DFT results

Formula	Symmetry	Case	Functional	Remark	Result
ordered Ta0.8Nb0.2C	-	(100) film, thickness ≈ 9 Å, indexed as {211} in the underlying cubic cell, W substituted for the outermost Ta	PBEsol	-	average DOS within approximately ±0.2 eV of the Fermi level 0.409 states/eV per atom
(010) orthorhombic HfMoP2 surface	Imm2	t_film = 6.8 Å	PBE	-	average DOS within approximately ±0.2 eV of the Fermi level 0.669 states/eV per atom
PtInGa	F-43m	(110) surface, 4.4 Å film	revPBE	-	average DOS within approximately ±0.2 eV of the Fermi level 0.557 states/eV per atom
(110) fluorite-type CoSi2 surface	-	t_film = 9.4 Å	LDA	-	average DOS within approximately ±0.2 eV of the Fermi level 0.554 states/eV per atom
α-AgF2	-	sheet, 2L	rev-vdW-DF2	doubtful	average DOS within approximately ±0.2 eV of the Fermi level 0.637 states/eV per atom
SrPd2Ge2	I4/mmm	-	PBE	-	average DOS within approximately ±0.2 eV of the Fermi level 0.554 states/eV per atom
cubic Mg	Fm-3m	-	WC	-	average DOS within approximately ±0.2 eV of the Fermi level 0.468 states/eV per atom; average band velocity magnitude at EF 10.94 10⁵ m/s
Pd4GeSi	C2/m	-	PBEsol	-	average DOS within approximately ±0.2 eV of the Fermi level 0.340 states/eV per atom
(001) monoclinic Ni3Al4 surface	C2/m	t_film = 13.6 Å	PBEsol	-	average DOS within approximately ±0.2 eV of the Fermi level 0.507 states/eV per atom
(10-10) trigonal ZrTi2C3 surface	P-3m1	t_film = 5.5 Å	r²SCAN	-	average DOS within approximately ±0.2 eV of the Fermi level 0.755 states/eV per atom
L10 NiFe	P4/mmm	(101) surface, 10.3 Å film	r2SCAN+rVV10	-	average DOS within approximately ±0.2 eV of the Fermi level 0.724 states/eV per atom; spin polarisation near the Fermi level -58.72 %; maximum spin magnetic moment on a single atom 3.117 μB
In	-	(111) film, approximately 8 Å thick, with Ti on the outermost In sites	PBE	doubtful	average DOS within approximately ±0.2 eV of the Fermi level 1.240 states/eV per atom
1T-CrTe2	-	-	r2SCAN+rVV10	-	average DOS within approximately ±0.2 eV of the Fermi level 0.420 states/eV per atom; average band velocity magnitude at EF 6.395 10⁵ m/s; spin polarisation near the Fermi level 32.02 %; maximum spin magnetic moment on a single atom 3.065 μB
(100) tetragonal TiVO4 surface	I-4m2	t_film = 3.8 Å	PBEsol	-	average DOS within approximately ±0.2 eV of the Fermi level 0.585 states/eV per atom; spin polarisation near the Fermi level 78.79 %; maximum spin magnetic moment on a single atom 0.697 μB
(111) Rh surface	-	t_film = 4.4 Å	r²SCAN	-	average DOS within approximately ±0.2 eV of the Fermi level 1.700 states/eV per atom
(10-11) 1T-NiTe2 surface	P-3m1	t_film = 11.1 Å	MS2	-	average DOS within approximately ±0.2 eV of the Fermi level 0.459 states/eV per atom
(001) eta-AuSn4 surface	Ccce	t_film = 13.3 Å	PBE	-	average DOS within approximately ±0.2 eV of the Fermi level 0.569 states/eV per atom
orthorhombic W2MoGe2Si4	Fmm2	-	r2SCAN+SOC	-	average DOS within approximately ±0.2 eV of the Fermi level 0.090 states/eV per atom
RuNi	-	(101) film, about 8 Å thick ({111} on the underlying cubic axes), with Al for the outermost Ni	LDA	-	average DOS within approximately ±0.2 eV of the Fermi level 1.224 states/eV per atom
(001) B27 TiSi surface	-	t_film = 9.9 Å	r²SCAN	-	average DOS within approximately ±0.2 eV of the Fermi level 0.769 states/eV per atom
(11-20) trigonal Pb3Ge2Si surface	P3m1	t_film = 9.0 Å	PW91	doubtful	average DOS within approximately ±0.2 eV of the Fermi level 0.144 states/eV per atom
(11-20) hcp Al surface	P6_3/mmc	t_film = 4.3 Å	PBEsol	-	average DOS within approximately ±0.2 eV of the Fermi level 0.441 states/eV per atom
(110) B2 LaHg surface	-	t_film = 16.6 Å	LDA	-	average DOS within approximately ±0.2 eV of the Fermi level 1.282 states/eV per atom
CuGaAl	-	(110) film, approximately 8 Å thick, with In on the outermost Al sites	PBE	-	average DOS within approximately ±0.2 eV of the Fermi level 0.433 states/eV per atom